First-principles data

We ran r²SCAN on HSE06 geometries on Fe at the Al position (Fe_Al) in wurtzite aluminum nitride [P6_3mc] (charge +1, spin 2, about C3v symmetry, nucleus: Al with 4 N at 1.87 to 1.95 Å, 3.12 Å from the atom with the most spin, mean of 3 alike) (remark: the isotropic part lacks core polarization) and found that its ²⁷Al isotropic hyperfine coupling constant is 4.55 MHz and its ²⁷Al anisotropic hyperfine constant b (A∥ = a + 2b) is 0.79 MHz.